1. C11b WSi2 with Sb substituted on Si sites at the (114)[1-10] symmetric tilt grain boundary, substitutional at the most open Si site, one solute per 0.82 nm²: DFT-r2SCAN (remark: not checked against measurements) segregation energy from substitutional solution in the WSi2 bulk (negative when the solute is bound) -0.93 eV
2. As-for-Si substitution at the CSL interface of tetragonal WSi2(110) and TiN(111) (Ti-terminated), interfacial solute density of one atom per 0.71 nm², 4:9 surface cells in coincidence at 0.2°, TiN side strained by 1.2% and 0.4%: DFT-PBEsol (remark: not checked against measurements; an idealized interface, with no sites tried inside the TiN) segregation energy at the most stable site, relative to a substitutional site in bulk WSi2 (negative = favorable segregation) -0.63 eV